DFT results

With r2SCAN + one-dimensional multiphonon theory with HSE06 coupling, we obtain for Ru on Sn's site in rutile SnO2 (P42/mnm) (net spin 3 μB at charge +1 and 2 μB at charge 0) (remark: other routes probably dominate; such values missed their lab check badly, and real capture can be far faster) a direct multiphonon capture cross-section at 300 K (electron capture at charge +1) of 5.8e-16 cm².
Calculations on a complex of tin replacing hafnium and interstitial lithium in monoclinic HfO2 (P21/c) (total magnetic moment 1 μB for q = 0 and 0 μB for q = -1, metastable configuration at q = 0) with r2SCAN + one-dimensional multiphonon theory with HSE06 coupling (remark: one charge is never the lowest (negative U); such values missed their lab check badly, and real capture can be far faster) yield a direct multiphonon capture cross-section at 300 K (electron capture at charge 0) of 1.6e-14 cm².
Calculations on a complex of a substitutional gold dopant and interstitial sodium in diamond cubic Si (μ_tot(q = +1) = 1 μB, μ_tot(q = 0) = 0 μB) with DD-r2SCAN + one-dimensional multiphonon theory with HSE06 coupling (remark: the spin is unsure; from an extrapolated curve; such values missed their lab check badly, and real capture can be far faster) yield a direct multiphonon capture cross-section at 300 K (hole capture at charge 0) of 5e-15 cm².
Calculations on a complex of magnesium replacing aluminum and interstitial hydrogen in sapphire (Al2O3) (total magnetic moment 1 μB for q = -1 and 0 μB for q = -2, metastable configuration at q = -1) with HISS + one-dimensional multiphonon theory with HSE06 coupling (remark: one charge is never the lowest (negative U); the pair isn't bound at some charges; from an extrapolated curve; other routes probably dominate; depends on where the coupling is taken; such values missed their lab check badly, and real capture can be far faster) yield a direct multiphonon capture cross-section at 300 K (hole capture at charge -2) of 2.2e-23 cm².
Calculations on a complex of aluminum replacing silicon and zirconium replacing silicon in alpha-quartz SiO2 (P3221) (μ_tot(q = 0) = 1 μB, μ_tot(q = -1) = 0 μB) with r2SCAN + one-dimensional multiphonon theory with HSE06 coupling (remark: the pair isn't bound at some charges; from an extrapolated curve; near or past the s-wave limit, so it only shows fast capture; depends on where the coupling is taken; such values missed their lab check badly, and real capture can be far faster) yield a direct multiphonon capture cross-section at 300 K (hole capture at charge -1) of 1.3e-12 cm².
Calculations on manganese replacing titanium in rutile TiO2 (P42/mnm) (μ_tot(q = 0) = 3 μB, μ_tot(q = -1) = 4 μB) with HSE06 + one-dimensional multiphonon theory (remark: depends on the cell's size; the host also self-traps holes; other routes probably dominate; such values missed their lab check badly, and real capture can be far faster) yield a direct multiphonon capture cross-section at 300 K (hole capture at charge -1) of 5.9e-20 cm², a direct multiphonon capture cross-section at 150 K (hole capture at charge -1) of 6.5e-20 cm², a direct multiphonon capture cross-section at 450 K (hole capture at charge -1) of 6e-20 cm², a direct multiphonon capture coefficient at 300 K (hole capture at charge -1) of 4.3e-13 cm³/s and an activation energy of the capture cross-section near 300 K (hole capture at charge -1) of 0.00 eV.
With HSE06 + one-dimensional multiphonon theory, we obtain for a complex of oxygen replacing nitrogen and a nitrogen monovacancy in hexagonal GaN (total magnetic moment 0 μB for q = +2 and 1 μB for q = +1, metastable configuration at q = +2) (remark: the pair isn't bound at some charges; from an extrapolated curve; such values missed their lab check badly, and real capture can be far faster) a direct multiphonon capture cross-section at 300 K (electron capture at charge +2) of 6.8e-14 cm², a direct multiphonon capture cross-section at 150 K (electron capture at charge +2) of 1.5e-13 cm², a direct multiphonon capture cross-section at 450 K (electron capture at charge +2) of 4.1e-14 cm², a direct multiphonon capture coefficient at 300 K (electron capture at charge +2) of 1.8e-06 cm³/s and an activation energy of the capture cross-section near 300 K (electron capture at charge +2) of -0.03 eV.
Calculations on a complex of aluminum replacing silicon and a silicon-on-nitrogen antisite in β-Si3N4 (3-fold Si-coordinated N site, mean distance 1.73 Å, total magnetic moment 0 μB for q = 0 and 1 μB for q = -1, metastable configuration for q = -1) with HISS + one-dimensional multiphonon theory with HSE06 coupling (remark: one charge is never the lowest (negative U); the pair isn't bound at some charges; near or past the s-wave limit, so it only shows fast capture; such values missed their lab check badly, and real capture can be far faster) yield a direct multiphonon capture cross-section at 300 K (electron capture at charge 0) of 3.8e-14 cm².
With HSE06 + one-dimensional multiphonon theory, we obtain for silver replacing germanium in rutile GeO2 (μ_tot(q = -1) = 2 μB, μ_tot(q = -2) = 1 μB) (remark: such values missed their lab check badly, and real capture can be far faster) a direct multiphonon capture cross-section at 300 K (electron capture at charge -1) of 2.1e-16 cm², a direct multiphonon capture cross-section at 150 K (electron capture at charge -1) of 1e-16 cm², a direct multiphonon capture cross-section at 450 K (electron capture at charge -1) of 2.7e-16 cm², a direct multiphonon capture coefficient at 300 K (electron capture at charge -1) of 4.8e-09 cm³/s and an activation energy of the capture cross-section near 300 K (electron capture at charge -1) of 0.02 eV.
With r2SCAN + one-dimensional multiphonon theory with HSE06 coupling, we obtain for C on Si's site next to F on C's site in 4H-SiC (P63mc) (on the hexagonal site of Si and the quasi-cubic site of C, net spin 0 μB at charge +3 and 1 μB at charge +2, in a metastable form at charge +3) (remark: the repulsion is overstated; such values missed their lab check badly, and real capture can be far faster) a direct multiphonon capture cross-section at 300 K (hole capture at charge +2) of 4.8e-21 cm².
With HSE06 + one-dimensional multiphonon theory, we obtain for a complex of magnesium replacing zinc and a zinc monovacancy in InGaZnO4 (P2/m) (ordered cation arrangement, net magnetization 1 μB (q = -1), 0 μB (q = -2)) (remark: one charge is never the lowest (negative U); the carrier changes its orbital on the way; from an extrapolated curve; near or past the s-wave limit, so it only shows fast capture; such values missed their lab check badly, and real capture can be far faster) a direct multiphonon capture cross-section at 300 K (hole capture at charge -2) of 7.4e-13 cm², a direct multiphonon capture cross-section at 150 K (hole capture at charge -2) of 1.5e-12 cm², a direct multiphonon capture cross-section at 450 K (hole capture at charge -2) of 4.8e-13 cm², a direct multiphonon capture coefficient at 300 K (hole capture at charge -2) of 6e-06 cm³/s and an activation energy of the capture cross-section near 300 K (hole capture at charge -2) of -0.03 eV.
With HISS + one-dimensional multiphonon theory with HSE06 coupling, we obtain for antimony replacing nitrogen in wurtzite AlN (total magnetic moment 0 μB for q = +4 and 1 μB for q = +3, metastable configuration at q = +3) (remark: one charge is never the lowest (negative U); the spin is unsure; a lower electronic state was found; an unsure charge correction; the repulsion is overstated; depends on where the coupling is taken; such values missed their lab check badly, and real capture can be far faster) a direct multiphonon capture cross-section at 300 K (hole capture at charge +3) of 4.7e-22 cm².